First-principles data

With PBEsol on HSE06 geometries, we obtain for a native B interstitial (B_i) in boron nitride (BN) (space group F-43m, no. 216) (charge 0, spin 1/2, about C2v symmetry, nucleus: B with 4 N at 1.52 to 1.57 Å, 4.51 Å from the atom with the most spin, mean of 4 alike) an a_iso(¹¹B) of 5.95 MHz, a ¹¹B anisotropic hyperfine constant b (A∥ = a + 2b) of 0.76 MHz, a CQ(¹¹B) of 0.21 MHz and a spin density integrated over the atom's Voronoi cell of 0.006 electrons.
Calculations on B on C's site next to interstitial O in 4H-SiC (space group P63mc) (4H polytype, charge 0, spin 1/2, on the hexagonal site of C, about Cs symmetry, nucleus: B with 1 O at 1.40 Å and 3 Si at 1.89 to 2.09 Å, part of the defect and with the most spin) with r2SCAN on HSE06 geometries (remark: this charge is never the stable one; in a test radical the isotropic part was over 25% off the all-electron value) yield an a_iso(¹¹B) of 50.9 MHz and a ¹¹B anisotropic hyperfine constant b (A∥ = a + 2b) of 31.3 MHz.
With DD-PBE0 on HSE06 geometries, we obtain for B incorporated on the Si sublattice (BSi) in alpha-quartz silica (charge +1, spin 1, about C2 symmetry, nucleus: B with 4 O at 1.41 to 1.47 Å, part of the defect, 1.47 Å from the atom with the most spin) (remark: a lower, rearranged state exists; HSE06, which gave the structure, may spread the hole too far) an a_iso(¹¹B) of -21.7 MHz, a ¹¹B anisotropic hyperfine constant b (A∥ = a + 2b) of 1.19 MHz, a CQ(¹¹B) of -1.02 MHz and a spin density integrated over the atom's Voronoi cell of -0.042 electrons.
With hybrid DFT (HSE06), we obtain for a Si–B defect pair (Si_i–B_Si) in silicon (Si) (charge 0, spin 1/2, about Cs symmetry, nucleus: B with 4 Si at 1.98 to 2.14 Å, part of the defect and with the most spin) (remark: this charge is never the stable one; in a test radical the isotropic part was over 25% off the all-electron value) an a_iso(¹¹B) of 35.5 MHz and a ¹¹B anisotropic hyperfine constant b (A∥ = a + 2b) of 21.2 MHz.